Simulation summary

Crystal & Space group & System & experiment & Functional & Remark & Formation energy [eV per atom] \\
\hline
monoclinic TaIrO4 & P21/c & - & - & GGA-PBEsol & - & -1.79 \\
Sn2PtS4Se2 & P-3m1 & - & - & rev-vdW-DF2 & - & -0.42 \\
Cs4GaVCl12 & R-3m & - & - & GGA-PBEsol & - & -1.56 \\
orthorhombic cadmium(II) chloride & Pnnm & - & CdCl2 (R-3m): formation enthalpy = -389 kJ/mol (298 K) & AM05 & doubtful: it includes the strain energy of another functional's geometry & -1.00 \\
V2TaMoS8 & P-6m2 & - & - & PBE+D3(BJ) & - & -1.03 \\
CaBe2As2 & P-3m1 & - & - & r²SCAN & doubtful: it includes the strain energy of another functional's geometry & -0.75 \\
tetragonal Gd2FeGa7 & P4mm & - & - & PBE+U & - & -0.37 \\
AgGaS2 & P-6m2 & - & AgGaS2 (I-42d): formation enthalpy = -302.8 kJ/mol (298 K, EMF) & PBE+D3(BJ) & - & -0.15 \\
tetragonal CsAgO & I4/mmm & - & - & GGA-PBE & - & -0.80 \\
trigonal BSbO4 & P3121 & - & - & MACE-MPA-0 (machine-learned potential) & - & -1.78 \\
cubic Mo6Co6B & Fd-3m & - & - & GGA-PBE & - & -0.06 \\
zincblende manganese arsenide & - & - & MnAs (P63/mmc): formation enthalpy = -14 kcal/mol (298 K) & PET-OMat-S (machine-learned potential) & - & 0.15 \\
cubic perovskite strontium stannate & - & - & - & GGA-PBE & - & -2.18 \\
BiSb & Fm-3m & - & - & WC & doubtful: it includes the strain energy of another functional's geometry & 0.03 \\
trigonal Co5Al2Cu & P3m1 & - & - & GGA-PBEsol & - & -0.06 \\
PdCoSi4 & R-3m & - & - & vdW-DF-cx & doubtful: it includes the strain energy of another functional's geometry & -0.36 \\
monoclinic Ba2GdAg5Se6 & C2/m & - & - & PBE+U & - & -1.21 \\
δ′-niobium mononitride & - & initial space group P63/mmc & NbN (phase not stated): formation enthalpy = -236.4 kJ/mol (298.15 K) & PET-OMAD-S (machine-learned potential) & - & -1.34 \\
orthorhombic FePtNi2 & Pmma & - & - & r2SCAN+rVV10 & doubtful: it includes the strain energy of another functional's geometry & -0.21 \\
hexagonal SbB3N4 & P-6m2 & - & - & rev-vdW-DF2 & - & 1.07 \\
monoclinic CdCo2O3 & Cm & - & - & r²SCAN & doubtful: it includes the strain energy of another functional's geometry & -1.10 \\
tetragonal Li4AgBr5 & I4/mmm & - & - & PET-MAD-S 1.6 (machine-learned potential) & - & -1.58 \\
monoclinic In2Au3Sn2 & C2/m & - & - & GGA-PBE & - & -0.13 \\
monoclinic Zr4RuPt3Si4 & Pm & - & - & SevenNet-0 (machine-learned potential) & - & -1.10 \\
tetragonal CaMnBi2 & P4/nmm & - & - & PW91 & - & -0.35 \\
tetragonal Sr2HfPbO6 & P4/mmm & - & - & MACE-MPA-0+D3(BJ) (machine-learned potential) & - & -2.73 \\
triclinic KBH8O7 & P-1 & - & - & PBE+D3(BJ) & - & -1.28 \\
orthorhombic CdSnHg2Te4 & Pmmm & - & - & PET-MAD-S 1.6 (machine-learned potential) & - & -0.21 \\
orthorhombic Sr2BiTaO6 & Pmm2 & - & - & r²SCAN & doubtful: it includes the strain energy of another functional's geometry & -2.65 \\
orthorhombic ordered Sr0.5Ca0.5RuO3 & Imm2 & - & - & DFT-LDA & - & -2.21 \\
monoclinic ordered Ta1.5Nb0.5S5 & Cm & - & - & SCAN & doubtful: it includes the strain energy of another functional's geometry & -0.70 \\
Ag3Cu3Sn2 & R-3m & - & - & GGA-PBE & - & 0.08 \\